Calculated properties

rev-vdW-DF2 run on CH3N adsorbed on the Ru (10-11) facet finished: net charge of the adsorbed species by Bader analysis = -0.55 e, change in work function due to adsorption of one adsorbate per 0.93 nm² = -0.49 eV, highest harmonic vibrational frequency of the adsorbate = 2989 1/cm